Computed values

Compound  Symmetry  System  Method  Remark  Result
Li4Si2Se5S  Cm, #8  -  r2SCAN  -  transverse speed of sound in a polycrystal 2.174 km/s; elastic Debye temperature 256.2 K
Ba2LaTaO6  R-3, #148  Mg incorporated on the Ba sublattice (Mg(Ba)), 12.5% Mg  HSE06  -  computed widest gap near the Fermi level 5.238 eV; computed gap between filled and empty levels 5.238 eV
WCo5(10-10) slab  P-62m, #189  11.3 Å film  PBEsol  -  net moment 0.74 μB/atom
ZrTi2Sn2S10  P3m1, #156  -  r²SCAN+D3(BJ)  -  lattice constant a 3.571 Å; lattice constant c 29.11 Å
Zr2PdNi3In2  P-4m2, #115  Hf incorporated on the Zr sublattice (Hf(Zr)), 1 in 8  r2SCAN  -  substitution energy 0.06 eV
WCoPt(110) slab  Imm2, #44  10.9 Å film  HSE06  -  computed band gap 0.00 eV
Ca3Zn4  Immm, #71  -  PBEsol  -  energy of formation -0.23 eV/atom
Pt4S4Se3Te  Pm, #6  Cl incorporated on the S sublattice (Cl(S)) (site 3 of 4), 1 in 8  PET-OMat-S (machine-learned potential)  doubtful: it includes the strain energy of another functional's geometry  substitution energy 0.11 eV
Mo2SSe2Te  P-6m2  neutral Mo vacancy (next to 3 Se and 3 Te), 36-atom cell  HSE06  doubtful: the moment doesn't fit the electron count, so bands are partly filled on this k-mesh  computed gap between filled and empty levels 0.000 eV; net spin moment of the cell 1 μB; largest spin moment on one atom 0.225 μB
WFe4Al  F-43m, #216  Sn incorporated on the Al sublattice (Sn(Al)), 1 in 4  PBEsol  -  substitution energy 1.10 eV
La2BiTe(001) slab  I41/amd, #141  9.7 Å film  HSE06  doubtful  density of states within about 0.2 eV of the Fermi level 0.341 states/eV per atom
RhPtCu2(11-20) slab  R3m, #160  5.3 Å film  PBEsol  -  density of states within about 0.2 eV of the Fermi level 1.228 states/eV per atom
CaMnP2O7  P-1  N substituting for O (site 7 of 7), 1 in 28  HISS  doubtful  computed widest gap near the Fermi level 3.270 eV
TaNb5Se24I2  Cccm, #66  -  PET-OMat-S (machine-learned potential)  -  bulk modulus 14 GPa
NbW2MoS8  Pmm2, #25  neutral W vacancy defect (Vac(W)) (site 1 of 2), 24-atom cell  GFN1-xTB (tight binding)  -  density of states within about 0.4 eV of the Fermi level 0.542 states/eV per atom
CeCoGeH(100) slab  P4/nmm, #129  9.9 Å film  HSE06  -  computed band gap 0.18 eV
Fe4Pd2Pt3  Fmm2, #42  -  PBEsol  -  net moment 1.44 μB/atom
SrMgSn(100) slab  Pnma, #62  16.2 Å film  HSE06  doubtful: it includes the strain energy of another functional's geometry  surface energy 1.00 J/m2
MnS2O6F2  P-3  neutral S vacancy, 33-atom cell  r²SCAN+rVV10  doubtful: the result may have an error that comes from the set-up or the analysis  largest spin moment on one atom 3.016 μB
CuF3  -  sheet  HSE06  -  lattice constant a 5.025 Å; height between the outermost atoms 2.026 Å
Na2ZnSiSe4  I-4  (100) surface, 13.3 Å film  r2SCAN  -  ionization energy 6.01 eV
In8P3As4Sb  R3m, #160  neutral Cu interstitial (Cu(i)), 48-atom cell  HSE06  -  computed gap between filled and empty levels 0.000 eV
HfTi7S8  P-6m2, #187  -  PBEsol  -  energy of formation -1.64 eV/atom
Po3Se  Im-3m, #229  -  PET-MAD-S 1.6 (machine-learned potential)  -  energy of formation 0.07 eV/atom
Mo4S2Se3Te3  P1  As substituting for Te (site 3 of 3), 1 in 6  PET-OMat-S+D3(BJ) (machine-learned potential)  -  substitution energy 0.44 eV
CaCoTeO6  P312, #149  neutral O vacancy defect (Vac(O)), 27-atom cell, from the pure elements  r²SCAN+rVV10  -  defect formation energy 2.10 eV
MgHgZnSe3  P3m1, #156  neutral Hg-on-Se antisite (Hg(Se)) (next to 1 Mg and 3 Zn), 24-atom cell  HISS  -  computed widest gap near the Fermi level 0.964 eV; computed gap between filled and empty levels 0.000 eV
Sc2CoGa  Fm-3m, #225  -  MACE-MPA-0 (machine-learned potential)  not the ground state  bulk modulus 94 GPa
WCo2Al(110) slab  P4/mmm, #123  3.8 Å film  r²SCAN+rVV10  -  surface energy 3.24 J/m2
NbCo3Ni3Al  Amm2, #38  -  mBEEF  -  density of states within about 0.4 eV of the Fermi level 0.628 states/eV per atom; spin polarisation near the Fermi level -34.65 %; largest spin moment on one atom 1.390 μB
Cs3RbK2Sb2  P3m1  (11-20) surface, 15.4 Å film  PBEsol  -  ionization energy 2.39 eV
YAu2Ga2(100) slab  P4/nmm, #129  8.5 Å film  HISS  doubtful: the cells may differ in a second way, such as a distortion that only some of them made, so their differences needn't come from the stated change  work function 4.02 eV